LDA gives a (100) slab of YTiGe (#129) (film thickness 4.0 Å) a density of electronic states g(E) within roughly 0.2 eV on either side of the Fermi level of 1.786 states/eV per atom. PBEsol gives a (110) slab of OsRuB$_4$ (#25) (film thickness 12.2 Å) a density of electronic states g(E) within roughly 0.2 eV on either side of the Fermi level of 0.296 states/eV per atom. r2SCAN predicts that ZrMoTi$_6$S$_{16}$ (#71) has a V/N of 19.9 Å³/atom. PBEsol gives the (100) surface of Cd4ZnS2Se3 (Imm2) (4.2 Å film) a mean NN distance of 2.411 Å, a vertical distance between the film's topmost and bottommost nuclei of 3.103 Å and a shortest interatomic distance of 2.267 Å. PBE predicts that ordered SnTe$_{0.75}$S$_{0.25}$ (#221) (remark: doubtful: it includes the strain energy of another functional's geometry) has a formation energy per atom of -0.25 eV per atom. PBEsol gives the (001) surface of orthorhombic InS (Pnnm) (5.9 Å film) an electron affinity χ of 4.77 eV. PBE+D3(BJ) predicts that neutral antisite S on the Se sublattice (next to 3 In) in InGa$_3$Se$_2$S$_2$ (#156) (cell size N$_{atoms}$ = 32) has a mean outward NN displacement Δr around the defect of -0.015 Å and a largest displacement magnitude among host-lattice atoms of 0.019 Å. PBE predicts that a (11$\bar{2}$0) slab of ordered Cd$_{0.5}$Hg$_{0.5}$Te (#160) (film thickness 7.1 Å) has a mean NN distance of 2.822 Å, a vertical distance between the film's topmost and bottommost nuclei of 5.089 Å and a shortest interatomic distance of 2.805 Å.